Hf15Te10Br2 (space group Cm), far configuration; r2SCAN; density of states within about 0.4 eV of the Fermi level 0.486 states/eV per atom
MnFe2PtNi2 (space group P4mm), (110) slab, slab thickness = 5.6 Å; r2SCAN (remark: not the ground state; doubtful); spin polarisation near the Fermi level -60.60 %
orthorhombic TiNiSi; PET-OMat-S (machine-learned potential); formation energy -0.82 eV/atom
Ca2Pd3Sb2 (space group C2/m), (100) slab, slab thickness = 14.9 Å; r2SCAN; mean distance to the nearest neighbour 2.808 Å; distance between the film's outermost nuclei 13.20 Å; shortest distance between two atoms 2.675 Å